Computed values

crystal  space group  method  lowest Γ-point phonon frequency excluding acoustic modes (imaginary reported as negative) [cm-1]
ordered In<sub>0.6</sub>Al<sub>0.4</sub>P<sub>0.4</sub>Sb<sub>0.6</sub>  #160  SevenNet-0 (machine-learned potential)  27.45